| crystal | space group | system | functional | remark | theoretical HOMO–LUMO gap under 17.5% shear strain (zero if the impurity introduces free carriers) [eV] | theoretical HOMO–LUMO gap under 21% shear strain (zero if the impurity introduces free carriers) [eV] | theoretical HOMO–LUMO gap under 24.5% shear strain (zero if the impurity introduces free carriers) [eV] | theoretical HOMO–LUMO gap under 28% shear strain (zero if the impurity introduces free carriers) [eV] | theoretical HOMO–LUMO gap under 31.5% shear strain (zero if the impurity introduces free carriers) [eV] | theoretical HOMO–LUMO gap under 35% shear strain (zero if the impurity introduces free carriers) [eV] |
|---|---|---|---|---|---|---|---|---|---|---|
| Si | Fd-3m | ordered alloy with B on 1 of 16 Si sites, neutral Si15B cell of symmetry F-43m, in shear on (111) along [11-2], other stresses relaxed | DFT-r2SCAN | on a k-mesh that may miss the band edges | 0.00 | 0.00 | 0.00 | 0.00 | 0.00 | 0.00 |